- germanane (GeH) [P-3m1]: r2SCAN+rVV10 density ρ 3.57 g/cm3, atomization energy per atom 3.09 eV atom⁻¹
- Ba4Zn(PO4)3 [P-3m1]: r2SCAN meta-GGA density ρ 5.13 g/cm3, formation energy with respect to competing phases 48 meV atom⁻¹, atomization energy per atom 5.61 eV atom⁻¹
- Cl1 Mg2 N1 [R-3m]: r2SCAN meta-GGA density ρ 2.90 g/cm3
- Cl1 In1 [Cmcm]: r2SCAN meta-GGA density ρ 4.23 g/cm3, formation energy with respect to competing phases 0 meV atom⁻¹, atomization energy per atom 2.82 eV atom⁻¹ [measured: density 4.18 g/cm³ (red, 298 K); Cl1 In1 (P213): cohesive energy 2.95 eV per atom]